DFT results

compound, space group, case, method, remark, result
clean Rh(111) surface, -, "surface Rh atom (bonded to 9 Rh, and to C of the adsorbate; 0.1 Å above the adsorbate-free surface's top heavy atom) beside reacted ZnEt2 (split into C2H5Zn (on Rh) and C2H5 (on Rh)), areal coverage of 1.01 per square nanometer", r²SCAN+rVV10, other products may be lower, min. Rh-Rh bond distance 2.65 angstrom; longest Rh-Rh bond distance 2.76 angstrom; surface–adsorbate Rh–C bond length 2.10 angstrom
"slab model of the orthorhombic Pca21 ZrO2 (011) surface (free-standing, 12 cation layers)", -, "polar axis ∥ c, adsorbate-free, P+ and P− faces refer to the as-cut slab", r²SCAN+rVV10, "not checked against measurements; the film left that phase as it relaxed, and what it became depends on the search", interlayer spacing between cation layers 7 and 8 (numbered from the positively polarized surface) 1.371 angstrom; interlayer spacing between cation layers 8 and 9 (numbered from the positively polarized surface) 2.346 angstrom; interlayer spacing between cation layers 9 and 10 (numbered from the positively polarized surface) 1.310 angstrom; interlayer spacing between cation layers 10 and 11 (numbered from the positively polarized surface) 2.493 angstrom; interlayer spacing between cation layers 11 and 12 (numbered from the positively polarized surface) 1.139 angstrom
ferroelectric LiTaO3, R3c, Hf on Ta's site, r²SCAN with HSE06 band edges + a polaron self-interaction correction, this method missed its lab check on levels, no-phonon line energy for electron trapping by the defect in charge state 0 4.35 eV; Franck-Condon shift d_FC for capture of an electron by a center of charge 0 1.38 eV; average phonon energy for electron capture in charge state 0 54 meV; lower-bound Huang-Rhys factor for capture of an electron by the defect with charge 0 25.4; classical barrier for electron capture by multiphonon emission at a center of charge 0 1.61 eV; photoluminescence linewidth at 300 K for recombination of a conduction-band electron with the defect in charge state 0 0.73 eV
"H-covered Si(001)-2×1, with one Sb atom just under the site", -, "reaction H* + H* → H2(g) (recombinative desorption) at neighbouring atoms of two dimers in one row (Si-H and Si-H), slab model with a 2.36 nm² lateral cell", RPBE//r²SCAN+rVV10, not checked against measurements; its electronic state is in doubt, "energy of reaction to the separated products 0.96 eV; E_rxn, adsorbed final state, no desorption 0.98 eV; desorption energy E_des (gaseous product) -0.03 eV"
amorphous In-Ga-Zn oxide (In:Ga:Zn = 5:1:6), -, "O atom (bonded to 2 In and 1 Zn at 1.95 to 2.14 Å), defect-free, quenched sample 2", r²SCAN with semicore states, such values missed their lab check; a learned potential made the glass, ¹⁷O quadrupole coupling C_Q (eQV_zz/h) 4.71 MHz
amorphous SiO2 with 4.1 OH per nm², -, "band of the bend of OH bonded to Si (mixed with the Si-O stretch of OH bonded to Si; motion of the slab's own bonds; the 3rd highest in wavenumber of 3 such; one mode per cell) at the reacting site before the step O-H* + O-SiMe2(NMe2)* → (O)2SiMe2* + HNMe2 (earlier: SiMe2(NMe2)2 binds at O-H and loses NMe2 as HNMe2), 1.5 nm² cell", PBEsol, "such values missed their lab check in r2SCAN+rVV10; one small patch, and a learned potential made the glass", ν̃_harm 1054 cm^-1
Pt(111) with 3.7 F per nm² on its terrace, -, "etch step *PtF2 + *F → PtF3(g) (the Pt is an adatom, and takes F from the terrace), 1.07 nm² cell", transition-state theory on RPBE//r²SCAN+rVV10, not checked against measurements; its electronic state is in doubt; the products lie above the transition state, log10(k/s⁻¹) for barrier crossing at 25 °C -0.8; log10(k/s⁻¹) for barrier crossing at 250 °C 5.0; log10(k/s⁻¹) for barrier crossing at 600 °C 8.1
zinc-blende SiGe, -, "interstitial gold (Au_{i}), chemically ordered alloy, most stable configuration on the diffusion path", HSE06, a rival form or path lies close; not checked against measurements, "lowest principal value of the elastic dipole tensor for q = +1, E_F = E_VBM (positive = expansive) 8.6 eV; intermediate principal component of the defect elastic dipole in charge state +1, Fermi energy at the valence-band maximum, positive for a defect that expands the host 11.9 eV; elastic dipole tensor, max. principal value (q = +1, E_F at VBM, > 0 for expansion) 11.9 eV"
interstitial O near the a-HfO2/a-InGaZnO4 interface, -, "1.8 Å into the amorphous HfO2 from interface 1, bonded to 3 Hf at charge +2, bonded to 1 Ga + 2 Hf + 1 In at charge -2", r2SCAN, one site in one model; shallow levels aren't counted; a charge that is stable in HSE06 wasn't tried in r2SCAN; the defect moves or rebonds away from this site; its depth differs with its charge, most stable defect charge state with the Fermi energy at the amorphous InGaZnO4 valence-band edge 0.00 e; defect charge state with the Fermi level at the conduction band edge of amorphous InGaZnO4 -2 e
amorphous In-Ga oxide (In:Ga = 2:1), -, "O atom (bonded to 4 In at 2.12 to 2.45 Å), defect-free, quenched sample 1", LAK on r²SCAN geometries, such values missed their lab check; a learned potential made the glass, ¹⁷O quadrupole coupling C_Q (eQV_zz/h) 2.96 MHz
substitutional fluorine impurity (F_O) in low-density (5.53 g cm⁻³) amorphous InGaZnO4, -, "at an O site with original In–O bond lengths of 2.13, 2.16, 2.22 and 2.34 Å", r2SCAN, a learned potential made the glass; not checked against measurements; one site in one model, "V_O filling energy per ½F2 (charge 0 vacant, +1 occupied, ε_F at the CBM, negative if energy is released) -4.52 eV; V_O filling energy per ½F2 (charge +2 vacant, +1 occupied, ε_F at the CBM, negative if energy is released) -5.30 eV"
a free-standing (001) film of 5 cation layers cut from brookite (Pbca) TiO2, -, "indexed on a 9.2 × 5.4 × 5.1 Å cell, bare", r²SCAN+rVV10, not checked against measurements, average cation Bader charge in cation layer 1 from the surface (averaged over both surfaces) 2.24 e; average cation Bader charge in cation layer 2 from the surface (averaged over both surfaces) 2.34 e; average cation Bader charge in cation layer 3 from the surface (averaged over both surfaces) 2.35 e